We ran DFT (PBEsol) on WAlO4 (C2/m, monoclinic) (+3% biaxial strain in the (100) plane, other dimensions held) and found that its energy relative to the unstrained cell is 30.05 meV/atom and its mean in-plane stress, positive in tension is 15.65 GPa.
We ran SevenNet-l3i5 (machine-learned potential) on Ta8Co (I4/mmm, tetragonal) (-1% biaxial strain in the (001) plane) and found that its energy relative to the unstrained cell is 2.038 meV/atom and its mean in-plane stress, positive in tension is -1.862 GPa.
When digallium pentatelluride (I4/m, tetragonal) (+2% uniaxial strain along [100]) is calculated with DFT (PBEsol), the energy relative to the unstrained cell is 1.483 meV/atom and the uniaxial stress, positive in tension is 0.834 GPa.
When Bi2SbTe3 (P-3m1) (-4.5% uniaxial strain along [0001], other dimensions held) is calculated with vdW-DF3-opt1 (remark: doubtful), the energy relative to the unstrained cell is 13.77 meV/atom.
When CoNi3Ge2 (P4mm, tetragonal) (+1.6% biaxial strain in the (001) plane) is calculated with PET-OMat-S (machine-learned potential), the energy relative to the unstrained cell is 4.833 meV/atom and the mean in-plane stress, positive in tension is 3.800 GPa.
We ran SevenNet-l3i5 (machine-learned potential) on FeCu12In3 (P4/mmm) (+4.5% uniaxial strain along [100]) and found that its energy relative to the unstrained cell is 5.166 meV/atom and its uniaxial stress, positive in tension is 2.861 GPa.
We ran DFT (PBEsol) on HgIn4Sb4Se (R3m) (+1.6% uniaxial strain along [11-20], other dimensions held) and found that its energy relative to the unstrained cell is 1.782 meV/atom and its uniaxial stress, positive in tension is 1.086 GPa.
When CoNb6 (I4/mmm, tetragonal) (+1.5% uniaxial strain along [001], other dimensions held) is calculated with GFN1-xTB (tight binding), the energy relative to the unstrained cell is 3.185 meV/atom and the uniaxial stress, positive in tension is 2.363 GPa.
We ran SOGGA on inverse perovskite Ti3InN (+2% biaxial strain in the (001) plane) and found that its energy relative to the unstrained cell is 4.157 meV/atom and its mean in-plane stress, positive in tension is 3.375 GPa.
When SbSe2 (C2/m, monoclinic) (+2% biaxial strain in the (001) plane) is calculated with PET-OMAD-S+D3(BJ) (machine-learned potential), the energy relative to the unstrained cell is 5.660 meV/atom and the mean in-plane stress, positive in tension is 1.851 GPa.
We ran DFT (r2SCAN) on Mg4SiGeO8 (F-43m, cubic) (+0.75% biaxial strain in the (001) plane) and found that its energy relative to the unstrained cell is 1.008 meV/atom and its mean in-plane stress, positive in tension is 2.550 GPa.
When MgCdRh8Zn4Si2 (I4/mmm) (+1.5% shear strain between [001] and [100]) is calculated with PET-OMAD-S (machine-learned potential), the energy relative to the unstrained cell is 0.980 meV/atom and the shear stress is 1.583 GPa.
When NaBa2O6At (Fm-3m, cubic) (-1.2% uniaxial strain along [001]) is calculated with DFT (PBEsol), the energy relative to the unstrained cell is 1.120 meV/atom and the uniaxial stress, positive in tension is -1.837 GPa.
When Ag3Sn (P63/mmc, hexagonal) (+1.6% biaxial strain in the (10-10) plane, other dimensions held) is calculated with DFT (PBEsol), the energy relative to the unstrained cell is 6.029 meV/atom and the mean in-plane stress, positive in tension is 3.169 GPa.
We ran EAM (force field) on NiCu4Al2 (R-3m, rhombohedral) (+2.4% uniaxial strain along [11-20]) and found that its energy relative to the unstrained cell is 0.959 meV/atom and its uniaxial stress, positive in tension is 0.911 GPa.
We ran MACE-MPA-0+D3(BJ) (machine-learned potential) on neptunyl difluoride (R-3m, rhombohedral) (+3% uniaxial strain along [11-20]) and found that its energy relative to the unstrained cell is 2.984 meV/atom and its uniaxial stress, positive in tension is 2.396 GPa.
When Pd2Co3Ni2 (R3m, rhombohedral) (-3% biaxial strain in the (11-20) plane, other dimensions held) is calculated with MACE-MPA-0 (machine-learned potential), the energy relative to the unstrained cell is 34.99 meV/atom and the mean in-plane stress, positive in tension is -16.45 GPa.
When beta-dialuminium titanium pentaoxide (Cmcm, orthorhombic) (+2% uniaxial strain along [001]) is calculated with MACE-MPA-0 (machine-learned potential), the energy relative to the unstrained cell is 2.128 meV/atom and the uniaxial stress, positive in tension is 3.137 GPa.
We ran DFT (PBEsol) on BaMgAu (P-62m, hexagonal) (+3% uniaxial strain along [11-20]) and found that its energy relative to the unstrained cell is 0.773 meV/atom and its uniaxial stress, positive in tension is 0.251 GPa.
When tungstic oxide (P-421m, tetragonal) (+1.5% shear strain between [110] and [001]) is calculated with CHGNet 0.3.0 (machine-learned potential), the energy relative to the unstrained cell is 0.491 meV/atom and the shear stress is 0.720 GPa.
We ran DFT (r2SCAN) on BaCu2O2 (I41/amd, tetragonal) (+3% biaxial strain in the (001) plane) and found that its energy relative to the unstrained cell is 7.015 meV/atom and its mean in-plane stress, positive in tension is 2.363 GPa.
We ran DFT (r2SCAN) on InAl4N2P3 (R3m) (+2% biaxial strain in the (0001) plane, other dimensions held) and found that its energy relative to the unstrained cell is 10.14 meV/atom and its mean in-plane stress, positive in tension is 4.615 GPa.
When Cs2ScI5 (P4/mmm) (+0.75% uniaxial strain along [001]) is calculated with LAK, the energy relative to the unstrained cell is 0.240 meV/atom and the uniaxial stress, positive in tension is 0.226 GPa.
When Pb2STe (R3m) (-1% biaxial strain in the (0001) plane) is calculated with SevenNet-l3i5 (machine-learned potential), the energy relative to the unstrained cell is 1.143 meV/atom and the mean in-plane stress, positive in tension is -0.592 GPa.